First-principles data

Pd3AuSn6 in R-3m
functional: HSE06
theoretical band-gap energy: 0.0 eV

yttrium scandium germanide (YScGe₄) in P2/c, #13
functional: HSE06
theoretical band-gap energy: 0.0 eV